## La2Pd4AgSi3 [P-4m2, #115], Au_Pd defect (site 2 of 3), 1 in 16
MS0 results
density of states within about 0.4 eV of the Fermi level: 0.527 states/eV per atom

## PdNi2Sn4 [C2/m, #12], (0 0 1) surface plane, 10.1 Å film
PET-OMat-S (machine-learned potential) results
surface energy: 0.84 J/m2

## Fe2GaAl [Fm-3m]
HLE17 results
density of states within about 0.4 eV of the Fermi level: 1.153 states/eV per atom
spin polarisation near the Fermi level: -72.51 %
largest spin moment on one atom: 2.058 μB

## ZrPd14Sn [P4/mmm, #123], neutral Va_Pd defect (site 3 of 5), 32-atom cell
r2SCAN results
density of states within about 0.4 eV of the Fermi level: 0.927 states/eV per atom

## BaZnO2 [Pnma, #62], (1 0 0) surface plane, 6.0 Å film
r2SCAN results
ionization energy: 3.33 eV

## TeO3 [R-3c], Rh substituting for Te, 1 in 8
r2SCAN results
substitution energy: 3.12 eV

## Hf12Al3Sn [P4/mmm, #123], neutral Va_Hf defect (site 1 of 5), 32-atom cell
r²SCAN+SOC results
density of states within about 0.4 eV of the Fermi level: 0.810 states/eV per atom

## ordered Ru5Si0.5Ge0.5 [C2/m, #12]
WC results
calculated band gap: 0.00 eV